Calculated properties

Crystal & Space group & Case & Method & Heat of solution of Ir [eV] & Heat of solution of Ir at saturation [eV] & Change of volume by one atom of Ir [Å³] \\
\hline
HfN2Sc & R-3m & Ir in dilute solid solution & DFT-r2SCAN & 3.65 & 3.98 & 16.9 \\
Ni7PtSi8 & P-1 & dilute Ir solute & DFT-r2SCAN & -1.57 & 0.02 & -1.3 \\
N5Ti8 & P-4m2 & Ir in dilute solid solution & DFT-r2SCAN & 1.45 & 3.26 & -1.9 \\
TaV2C2 & R-3m & dilute Ir solute & DFT-r2SCAN & 0.67 & 1.94 & 10.9 \\
CoNiSi4 & R-3m & Ir in dilute solid solution & DFT-r2SCAN & -1.54 & 0.24 & 7.6 \\